1. InGaAl2Sb4 (#38), Ge on the Ga site (site 2 of 2), 1 out of 4: r2SCAN+SOC (remark: doubtful: it includes the strain energy of another functional's geometry) energy of substitution 1.2 eV
2. 4Hb-TaS2, Cd on the Ta site (site 2 of 2), 1 out of 12: HSE06+D3(BJ) energy of substitution 4.2 eV
3. L10 VIr (P4/mmm), Mo substituting for Ir, 1 in 16: r2SCAN energy of substitution 1.3 eV
4. In2Ga5P2As5 (#1), Al on the In site (next to 4 As), 1 out of 4: vdW-DF (remark: doubtful: it includes the strain energy of another functional's geometry) energy of substitution -0.9 eV